DFT results

ZrNbN2 (P-6m2), O substituting for N, 1 in 18; DFT (PBE); substitution energy -1.3 eV
HfTiSn2S8 (P1), Sb substituting for Sn (site 2 of 2), 1 in 4; PBE+D3(BJ); substitution energy 0.3 eV
willemite-II Si₃N₄, substitutional carbon on the nitrogen site, substituted fraction x = 1/16; DFT (PBEsol); substitution energy 3.4 eV
ZrSiC2 (P3m1), As substituting for C (site 6 of 6), 1 in 18; DFT (PBEsol); substitution energy -0.6 eV
SiC (P3m1), B substituting for C (site 1 of 5), 1 in 20; PBE+D3(BJ) (remark: doubtful: it includes the strain energy of another functional's geometry); substitution energy 2.1 eV
Mg₃Zn₂O₅ (C2/m, #12), substitutional lithium on the zinc site, substituted fraction x = 1/6; PBE+D3(BJ) (remark: doubtful: it includes the strain energy of another functional's geometry); substitution energy 0.4 eV
WReO₆ (P4/mmm, #123), substitutional vanadium on the rhenium site, substituted fraction x = 1/4; DFT (PBE) (remark: doubtful: it includes the strain energy of another functional's geometry); substitution energy -0.7 eV
γ-CuCl, substitutional bromine on the chlorine site, substituted fraction x = 1/16; DFT (PBE); substitution energy 0.2 eV
ThPd₄Al₈ (C2/m, #12), substitutional iron on the palladium site, substituted fraction x = 1/8; PET-OMat-S (machine-learned potential); substitution energy 1.1 eV
Ca2WMoO8 (C2), Y substituting for Ca (site 1 of 2), 1 in 4; r2SCAN meta-GGA (remark: doubtful: it includes the strain energy of another functional's geometry); substitution energy -0.4 eV
B20 PtGa, substitutional silicon on the gallium site, substituted fraction x = 1/16; DFT (PBE); substitution energy 0.1 eV
GeSi₂N₄ (Cc, #9), substitutional selenium on the nitrogen site (site 2 of 4), substituted fraction x = 1/16; r2SCAN+D3(BJ) (remark: doubtful: it includes the strain energy of another functional's geometry); substitution energy 5.9 eV